Simulation summary

gas-phase dissociative ionization e⁻ + W(O)Me → WO + CH3⁺ + 2 e⁻ by PBE0-D3(BJ)//ωB97X-D3(BJ) (remark: not checked against measurements; a ground state's spin is unsure) -> E_th (thermochemical, 0 K) 12.91 eV
bare amorphous InGaZnO4, F atom (bonded to Ga of the surface; F-surface Ga 1.86 Å) of reacted NF3 (split into NO (with O from the slab, on O), F (on In and Zn) and 2 × F (on Ga)), coverage 0.86 per nm² by r²SCAN ΔSCF on r²SCAN+rVV10 geometries (remark: its lab check passed, but had no case like this; one small patch, and a learned potential made the glass; other products may be lower) -> F 1s core ionization energy (relative to the vacuum level of the surface with no adsorbate, calibrated using one experimental peak) 690.17 eV
the gas-phase ion-pair formation e⁻ + ZrMe2 → ZrMe⁺ + CH3⁻ + e⁻ by B2GP-PLYP-D3(BJ)//ωB97X-D3(BJ) (remark: not checked against measurements; a ground state's spin is unsure) -> E_th (thermochemical, 0 K) 9.11 eV
aqueous silicon–hydrogen bond oxidation in the SiH(SiH3)2–H cluster model of Si with HO2⁻ as the oxidant, 1 further explicit water, etchant at 1 mol/L, multistep oxidation by B3LYP-D4/C-PCM (remark: this method missed its lab check; with so few waters the separated reactants lie too high, so the etchant seems too reactive) -> increase in Gibbs energy at 25 °C across the pair of points setting the barrier in ωB97M-V 69.8 kJ mol⁻¹
an O dangling bond (backed by one Si) with added H near the interface of SiO2 on Si(001) (model 2), 3.8 Å into the amorphous SiO2 from interface 2 by hybrid DFT (HSE06) (remark: one site in one model; shallow levels aren't counted; a lower structure may be missing) -> stable charge q for E_V ≤ E_F ≤ E_C of Si 0.00 e
4H-SiC, pair made of fluorine substituting for carbon and phosphorus substituting for carbon, 4H polytype, charge 0, on the C site with 4 Si at 1.89 Å, atom: P with 4 Si at 2.15 to 2.27 Å, part of the defect by HSE06 ΔSCF on r²SCAN geometries (remark: such values missed their lab check, which had only other elements) -> P 2p binding energy minus that of phosphorus substituting for silicon in charge state +1 -3.80 eV
isolated neutral F–Os atom pair, spin treatment: unrestricted, state: lowest found by scalar-relativistic LDA (remark: unlike r2SCAN's) -> 2M_S at R = 0.6 Å 1
Si(110) with a single fluorine atom chemisorbed on each first-layer silicon atom, etch step (*Si)(*SiF)2SiF + H2O(g) + H2O(g) → (*Si)(*SiF)2Si(OH) + HF(g) + H2O(g) (H2O replacing F, with a second H2O as the proton's relay), lateral cell size: 1.25 nm² by HSE06-D3(BJ)//r²SCAN+rVV10 with a ωB97M-V cluster correction (remark: not checked against measurements) -> E(slab with both reactants co-adsorbed) − E(slab) − ΣE(isolated molecules) -0.98 eV, reaction energy from separated reactants to separated products 0.19 eV, reaction energy before product desorption (relative to isolated reactants) -0.16 eV, ΔE for desorbing both volatile reaction products 0.35 eV
rutile SnO2(110) fluorinated to a coverage of 9.3 F atoms/nm², reaction SnCl* + F* + SiCl4(g) → SnCl2* + SiFCl3(g) at a top Sn atom (originally bonded to 5 O and 1 F), in-plane supercell area: 1.29 nm2 by r²SCAN+rVV10 (remark: not checked against measurements; a state may be metastable; sensitive to the slab's thickness) -> reaction energy of the ligand uptake step 1.97 eV
Sr (space group Im-3m), at the r2SCAN equilibrium geometry by LAK -> v_F (Fermi-surface average) 4.14 ×10⁵ m/s
diamond-cubic Ge (space group Fd-3m), Ga on Ge's site, at the measured lattice, charge -1 by DFT (r2SCAN) (remark: such values missed their lab check; one k-point can split like atoms by about 0.3 eV) -> initial-state Ge 2p core-level binding-energy shift relative to the perfect crystal, averaged over 4 atoms 2.4 Å from the defect center -0.56 eV, initial-state Ge 2p core-level binding-energy shift relative to the perfect crystal, averaged over 11 atoms 4.0 Å from the defect center -0.25 eV
amorphous phase of In-Ga-Zn-O with 2:1:3 cation stoichiometry, O atom (bonded to 1 In and 3 Zn; 3.99 Å from the defect) at an O vacancy holding two H (charge +2; as one H on metal and a hydroxyl; the missing O was bonded to 1 In and 2 Zn; nearest metals Zn at 1.9 Å, In at 2.2 Å, Zn at 2.4 Å, In at 3.1 Å and Zn at 3.6 Å) by DFT (r2SCAN) (remark: such values missed their lab check; a learned potential made the glass; the sign means little, as η is near 1) -> ¹⁷O quadrupole coupling C_Q (eQV_zz/h) 1.59 MHz, quadrupolar asymmetry 1
inward diffusion of O at the Ru(0001) surface, the most weakly bound atom of an adsorbed layer of 5.2 O atoms/nm² (3 per cell), with the others left on the surface, from its most stable site up to 2.15 Å deep to that 2.15 to 4.3 Å deep by RPBE on rescaled rev-vdW-DF2 geometries (remark: not checked against measurements) -> overall electronic energy barrier (w/o ZPVE) 2.00 eV
amorphous phase of In-Ga-Zn-O with 1:2:1 cation stoichiometry, O atom (bonded to 2 In, 1 Ga and 1 Zn; 2.91 Å from the defect) at an O vacancy holding two H (charge +2; as one H on metal and a hydroxyl; the missing O was bonded to 1 Ga and 3 Zn; nearest metals Zn at 1.8 Å, Zn at 1.9 Å, Zn at 2.1 Å, Ga at 2.4 Å and In at 3.4 Å) by DFT (r2SCAN) (remark: such values missed their lab check; a learned potential made the glass) -> ¹⁷O quadrupole coupling C_Q (eQV_zz/h) 2.68 MHz, quadrupolar asymmetry 0.80
diamond (C), gadolinium substitutional, q = -1, n_def = 1 × 10²⁰ cm⁻³, no scattering by free carriers by r²SCAN + T-matrix and Boltzmann transport (remark: this method missed its lab check on dopants that give free carriers) -> mean defect-induced phonon scattering rate at 4 THz 110 ns⁻¹, mean defect-induced phonon scattering rate at 6 THz 28 ns⁻¹, mean defect-induced phonon scattering rate at 8 THz 37 ns⁻¹, mean defect-induced phonon scattering rate at 12 THz 91 ns⁻¹, mean defect-induced phonon scattering rate at 16 THz 170 ns⁻¹, mean defect-induced phonon scattering rate at 24 THz 150 ns⁻¹
single BN sheet placed on a single polar sheet of CuInP2Se6, √7×√7 on 1×1, 19° twist, polar layer lattice-matched by strain, its polarization P directed away from BN, contact at its Cu-free surface by HSE06 on r²SCAN+rVV10 geometries (remark: not checked against measurements) -> calculated band gap 1.75 eV